First-principles data

Task: estimate the r2SCAN result for BaMn2As2 [I4/mmm].
Answer: volume per atom 23.4 Å³/atom

Task: estimate the revPBE+D3 result for cubic SrF2.
Answer: heat of formation -3.94 eV/atom
Experimentally, SrF2 (Fm-3m) has a formation enthalpy of -289 kcal/mol (298 K).